First-principles data

| Formula | Case | Method | Remark | Result |
|---|---|---|---|---|
| substitutional Yb on the Ga site at the 180° domain wall lying in the (21-30) plane of wurtzite GaN | IDB* wall with one kink per 2.5 unit cells, moving by kink propagation, q = 0, wall area per defect 87 Å² | r2SCAN+rVV10 | not checked against measurements | binding energy to the wall (positive if they attract) 0.121 eV; size of its energy difference between the two domains 0.000 eV |
| Ce substituting for Hf at the 180° domain wall on (010) in ferroelectric orthorhombic (Pca2_1) Hf<sub>0.5</sub>Zr<sub>0.5</sub>O<sub>2</sub> | tetragonal distortion pattern retained, polar layers in registry, alternating (001) cation planes, q = 0, defect at fractional coordinates (0, 0, 0) of the nonpolar parent, 53 Å² of wall per defect | PBEsol on r2SCAN+rVV10 geometries | not checked against measurements; the wall slides freely from some places | binding energy to the wall (positive if they attract) 0.266 eV |
| aluminum vacancy point defect sitting on the 180° wall between polar domains, wall plane (21-30), in AlN with the wurtzite (B4) structure | IDB* wall with one kink per 2.5 unit cells, moving by kink propagation, q = -3, wall area per defect 123 Å² | r2SCAN on r2SCAN+rVV10 geometries | not checked against measurements; the wall is held partway through a step, so it depends on the defects' spacing; uncorrected for its images' field, which can attract the wall | binding energy to the wall (positive if they attract) 0.704 eV |
| substitutional F on the N site at the 180° domain wall lying in the (21-30) plane of wurtzite GaN | IDB* wall with one kink per 2.5 unit cells, moving by kink propagation, q = +2, wall area per defect 87 Å² | LDA on r2SCAN+rVV10 geometries | not checked against measurements; uncorrected for its images' field, which can attract the wall | binding energy to the wall (positive if they attract) 0.357 eV; size of its energy difference between the two domains 0.000 eV |
| proton forming a bond with one N atom in the 180° (21-30) domain wall of wurtzite-structured AlN | IDB* wall with one kink per 2.5 unit cells, moving by kink propagation, q = +1, wall area per defect 123 Å² | r2SCAN+rVV10 | not checked against measurements; uncorrected for its images' field, which can attract the wall | binding energy to the wall (positive if they attract) 0.553 eV; size of its energy difference between the two domains 0.000 eV |
| substitutional Gd on the Al site at the 180° domain wall lying in the (10-10) plane of wurtzite AlN | zigzag inversion domain boundary (IDB*), charge state q = 0, one defect per 185 Å² of wall | r2SCAN on r2SCAN+rVV10 geometries | not checked against measurements | binding energy to the wall (positive if they attract) 0.045 eV; size of its energy difference between the two domains 0.000 eV |
| O vacancy at the 180° domain boundary on the (010) plane in polar Pca2₁ HfO<sub>2</sub> | with the tetragonal pattern reversed and the polar layers in register, which is locally Pbca, at +1% biaxial strain across the polar axis, charge +2, defect at (0.25, 0.75, 0.25) of the non-polar parent's cell, 3-fold O site, one defect per 53 Å² of wall | LDA on r2SCAN+rVV10 geometries | not checked against measurements; uncorrected for its images' field, which can attract the wall | binding energy to the wall (positive if they attract) -0.002 eV; size of its energy difference between the two domains 0.000 eV |
| substitutional Be on the Ga site at the 180° domain wall lying in the (21-30) plane of wurtzite GaN | IDB* wall with one kink per 2.5 unit cells, moving by kink propagation, q = -1, wall area per defect 87 Å² | r2SCAN on r2SCAN+rVV10 geometries | not checked against measurements; uncorrected for its images' field, which can attract the wall | binding energy to the wall (positive if they attract) 0.144 eV; size of its energy difference between the two domains 0.000 eV |